Computed values

Within r2SCAN, Ta2AlC on InP(001) is found to have an interfacial energy of 0.25 J/m². Within r2SCAN, crystalline Pd on an amorphous Al2O3 substrate, interfacial oxygen 4.5 nm⁻² (remark: a learned potential made the glass) is found to have a work function of the metal surface exposed by separating the interface of 5.991 eV and an unrelaxed work of separation of 1.479 J/m². Within r2SCAN+rVV10, P63/mmc InGaO3(11-20) on Fm-3m MgO(100) is found to have a W_sep of 1.05 J/m², a minimum distance across the interface d_min of 2.19 Å and an interface dipole (ID) of 0.68 eV. Within r2SCAN, the amorphous Hf0.6Ta0.4O1.6N0.4–4H-SiC interface (remark: a learned potential made the glass) is found to have a density of the dielectric of 8.749 g/cm3 and a relative permittivity of the insulating film at optical frequencies of 4.811.